DFT results

Compound, Space group, Case, Method, Calculated band-gap energy [eV], observed
SrScCuTe3, P21/m, "(010) surface, 8.4 Å film", DFT (PBEsol), 1.14, -
alpha-Ti(10-11) surface, -, t_film = 19.8 Å, HSE06 hybrid DFT, 0.00, "bulk Ti (P63/mmc): band gap = 0 eV (a metal, no gap)"
MgHfCuZn, F-43m, -, DFT-LDA, 0.00, -
Sr8Ag(001) surface, I4/mmm, t_film = 6.6 Å, r2SCAN meta-GGA, 0.00, -
K2CdSnS4, I-42m, -, HSE12s, 3.36, K2CdSnS4 (monoclinic): band gap = 2.2 eV
cubic Zr2C, Fd-3m, -, HSE06 hybrid DFT, 0.00, -
HfV6Sn6(10-11) surface, P6/mmm, t_film = 4.1 Å, HSE06 hybrid DFT, 0.00, -
Pt3Cu7(010) surface, C2/m, t_film = 7.5 Å, HSE06 hybrid DFT, 0.00, -
orthorhombic Ag3Sn(100) surface, -, t_film = 4.8 Å, DFT (PBEsol), 0.00, "bulk Ag3Sn (Pmmn): band gap = 0 eV (a metal, no gap)"
Ti2PtAl3(010) surface, Cmmm, t_film = 12.0 Å, DFT-LDA, 0.00, -
Ca6Zn5Sn(100) surface, Immm, t_film = 7.7 Å, OFR2, 0.00, -
ordered Ga0.5Al0.5N, -, "thin (010)-oriented layer, roughly 8 Å in thickness, outermost Ga sites occupied by B", DFT (PBEsol), 1.15, -
Ni3Sb, Pm-3m, -, SG4, 0.00, -
Ta2Mo, P-3m1, -, DFT-LDA, 0.00, -
Fe4Ni5, -, "thin (100)-oriented layer, parent-cubic {110} orientation, thickness of about 11 Å, with replacement of the outermost iron by cobalt", HISS, 0.00, -
K2MnCl4Br2(101) surface, I4/mmm, t_film = 22.6 Å, r2SCAN+rVV10, 1.01, -
InAl3N2As2(11-20) surface, P3m1, t_film = 5.5 Å, HSE12s, 1.28, -
MgZn2Al2(100) surface, I4/mmm, t_film = 9.7 Å, HSEsol, 0.00, -
Zr2SiGeO8, I-4m2, -, SOGGA, 4.70, -
V3Mo2Rh, P4/mmm, -, HISS, 0.00, -
Mg3RhAg2, P-3m1, -, HSE06 hybrid DFT, 0.00, -
Co2Cu2Al, I4/mmm, -, DFT (PBEsol), 0.00, -
ZrS2(100) surface, P21/m, t_film = 9.6 Å, HISS, 2.35, "bulk ZrS2 (C6, P-3m1): band gap = 1.68 eV (indirect)"
Cu3Al3SiSe8, P-4, -, HSE03, 2.37, -
K2NiF6, Fm-3m, -, HISS, 5.61, -
Zn3Cd5Hg2Se2Te8, Pm, -, HSE06 hybrid DFT, 0.85, -
Sn5BiSb4, I4/mmm, -, HSE06 hybrid DFT, 0.00, -
ZrSn3S7Se, Pm, -, GW (G0W0 from PBE), 1.19, -
ordered Hf0.5Zr0.5S2, C2/c, "isolated sheet, 1-layer slab", HSE06+D3, 2.03, -
FeW3(110) surface, Fm-3m, t_film = 4.4 Å, rVV10, 0.00, -
LaIr2In2, I4/mmm, "(100) surface, 8.6 Å film", r2SCAN meta-GGA, 0.00, -
CsK2Cl3(010) surface, Immm, t_film = 6.6 Å, HSE06 hybrid DFT, 5.93, -